Computed values

Na8Sn3 in R-3m by r2SCAN → enthalpy of formation -0.23 eV/atom
smithsonite (ZnCO3) by optB86b-vdW → magnetic moment per atom 0.00 Bohr magnetons per atom